DFT results

V5Mo2 (space group I4/mmm)
functional: DFT (LDA)
near-Fermi-level density of states (DOS, window half-width ≈ 0.2 eV): 1.247 states/eV per atom

Mg2SrSi2 (space group I4/mmm), keeping the BaMg2Si2 lattice
functional: DFT-PBEsol
near-Fermi-level density of states (DOS, window half-width ≈ 0.2 eV): 0.280 states/eV per atom
Drude ħω_p (ab-plane component): 2.984 eV
Drude plasma energy ħω_p along the c axis: 3.110 eV
resistivity–mean free path product in the basal plane: 31.93 10⁻¹⁶ Ω m²

PdHf5 (space group P4/mmm)
functional: DFT-r2SCAN
near-Fermi-level density of states (DOS, window half-width ≈ 0.2 eV): 0.945 states/eV per atom

Hf3TaN4 (space group P4/mmm)
functional: DFT-r2SCAN
near-Fermi-level density of states (DOS, window half-width ≈ 0.2 eV): 0.291 states/eV per atom